Computed values

formula; system; method; remark; thermochemical threshold energy at 0 K [eV]
the gas-phase dissociative ionization e⁻ + In(dmp) → In + dmp⁺ (rearranged) + 2 e⁻; dmp: 3-dimethylaminopropyl; ωB97M-V//ωB97X-D3(BJ); not checked against measurements; 7.40
the gas-phase dissociative ionization e⁻ + SnH2Br → SnHBr⁺ + H + 2 e⁻; -; B2GP-PLYP-D3(BJ)//ωB97X-D3(BJ); not checked against measurements; 10.39
the gas-phase dissociative electron attachment e⁻ + nPrCOOH → CH3CH2CH2CO + OH⁻; parent molecule: butyric acid; B2GP-PLYP-D3(BJ)//ωB97X-D3(BJ); not checked against measurements; 2.81
the gas-phase dissociative ionization e⁻ + Te(OH)(OMe) → Te(OMe)⁺ + OH + 2 e⁻; -; CCSD(T)//ωB97X-D3(BJ); not checked against measurements; 11.21
gas-phase ion-pair formation e⁻ + BF3(NCMe) → BF3⁻ + MeCN⁺ + e⁻; NCMe: acetonitrile; CCSD(T)//ωB97X-D3(BJ); not checked against measurements; 13.07
appearance of H⁺ from gaseous Nb(O)H3 under electron impact (co-products: Nb(O)H2 + 2 e⁻); -; PBE0-D3(BJ)//ωB97X-D3(BJ); not checked against measurements; 16.43
the gas-phase dissociative ionization e⁻ + InF3(thf) → InF2(thf)⁺ + F + 2 e⁻; thf: tetrahydrofuran; PBE0-D3(BJ)//ωB97X-D3(BJ); not checked against measurements; 11.82
gas-phase DEA pathway from Zr(NH2)4 to the fragment anion NH2⁻ and its neutral counterpart Zr(NH2)3; -; r2SCAN-D4//ωB97X-D3(BJ); not checked against measurements; 3.48